Computed values

* PdMg5 (P-62m): DFT (r2SCAN) volume 19.4 Å^3/atom
* scheelite-type MoCaO4 (I41/a): HSE06 with spin-orbit coupling where it matters, at 300 K m*_DOS,e (HSE06) 2.81 mₑ
* Pt2CoCr (P4/mmm): DFT (r2SCAN) mass density 14.91 g/cm^3, ΔE vs. competing phases 44 meV atom⁻¹, crystal binding energy relative to isolated atoms 5.15 eV/atom, Fermi-level density of states 0.59 per eV per atom
* V3Ga2O8 (P63mc): DFT (r2SCAN) total magnetic moment per atom 0.00 μB per atom
* BiZnNi (F-43m): DFT (r2SCAN) mass density 9.92 g/cm^3, ΔE vs. competing phases 153 meV atom⁻¹, crystal binding energy relative to isolated atoms 2.82 eV/atom, Fermi-level density of states 0.34 per eV per atom
* ZnHgS2 (I-42d): DFT (r2SCAN) mass density 6.09 g/cm^3, ΔE vs. competing phases 22 meV atom⁻¹, crystal binding energy relative to isolated atoms 2.55 eV/atom
* Zr3InC (Cmcm): DFT (r2SCAN) formation energy -0.68 eV/atom
* Zn3TeS2 (I-4m2): the study of doping limits (r²SCAN+rVV10, against HSE06's band edges) p-type doping limit relative to the valence band maximum -0.56 eV, n-type doping limit (E_CBM − E_F) 0.17 eV
* Cu3Mn(BrO3)6 (P-1): DFT (r2SCAN) rigidity modulus 15 GPa, Young modulus 37 GPa
* MnP-type PtGe (Pnma), reactions: hydrogen, pH: 0: RPBE RPBE limiting potential for the hydrogen evolution reaction -0.21 V, free energy of adsorption of H with the RPBE functional 0.21 eV
* RhRu (Pmma): DFT (r2SCAN) mass density 12.46 g/cm^3, ΔE vs. competing phases 38 meV atom⁻¹, crystal binding energy relative to isolated atoms 5.84 eV/atom, Fermi-level density of states 1.08 per eV per atom
* CuNb5 (110) surface (P4/mmm): DFT (PBEsol) specific surface energy 2.38 J/m^2
* Ni2P2O7 (C2/m): r²SCAN+U, with faces that a learned potential relaxed and DFT didn't formation energy of a 5 nm nanoparticle from MLIP-relaxed slabs (no DFT relaxation) -2.015 eV/atom
* Mn3Hf (P3m1): DFT (r2SCAN) total magnetic moment per atom 0.00 μB per atom
* kyawthuite (BiSbO4) (C2/c): a symmetry test for polarity (on r²SCAN's structure) intrinsic coercive field 0 MV/cm
* Ni8Ge (I4/mmm): DFT (r2SCAN) volume 10.8 Å^3/atom
* delta′-NbN, interstitial Cl atom: DFT (r2SCAN) (remark: with one N atom pushed out of its site) ΔV_rel(Cl_i) 22.4 Å³
* SnCo7B16O32 (C2): r²SCAN+U total magnetic moment per atom 0.05 μB per atom
* AlZnON (010) surface (Pca21): DFT (r2SCAN) specific surface energy 1.13 J/m^2
* Zn2BaO3 (Cmc21): hybrid DFT (HSE06) computed energy band gap 3.55 eV
* Ni3Na2O5 (C2/m): r²SCAN+U (remark: the magnetic order is undecided) total magnetic moment per atom 0.00 μB per atom
* MnIr2 (Immm), neutral Ir vacancy: DFT (r2SCAN) total magnetic moment difference (cell with one vacancy minus perfect cell) 0.60 μB
* CoTbSi (P4/nmm): DFT (r2SCAN) rigidity modulus 58 GPa, Young modulus 144 GPa
* ZnGeTeO6 (P312): r²SCAN, with faces that a learned potential relaxed and DFT didn't formation energy of a 5 nm nanoparticle from MLIP-relaxed slabs (no DFT relaxation) -1.322 eV/atom
* GaPt3Y4 (210) surface (Pm), slab: large: BEEF-vdW, on RPBE's structures adsorption energy ΔE_ads of CO calculated with the BEEF-vdW functional -1.36 eV
* CdTlI3 (Pnma): r²SCAN+rVV10 splitting between the lowest and next conduction bands at the conduction band minimum 0.00 eV, minimum VB1–VB2 splitting over states near the VBM 0.00 eV, hole effective mass in the lightest direction 0.60 mₑ, hole effective mass in the heaviest direction 3.07 mₑ, magnitude of the exchange splitting of the valence band edge 0.00 eV, energy separation to the next band at the valence band maximum 0.11 eV
* BeZnO2 (I-42d): r²SCANh formation energy -2.29 eV/atom
* Co2Sm3Ge3 (Cmcm): DFT (r2SCAN) (remark: 4f moments left out) total magnetic moment per atom 0.00 μB per atom
* AlZnAsSe (Pmm2): r²SCAN+rVV10 volume 22.6 Å^3/atom
* K2HfF6 (Fm-3m): DFT (r2SCAN) bulk modulus K 18 GPa
* La2ICl5 (Cm): r²SCAN+rVV10 mass density 3.39 g/cm^3, ΔE vs. competing phases 154 meV atom⁻¹, crystal binding energy relative to isolated atoms 4.57 eV/atom
* Zn3CdS4 (I-42m): DFT (r2SCAN) formation energy -0.93 eV/atom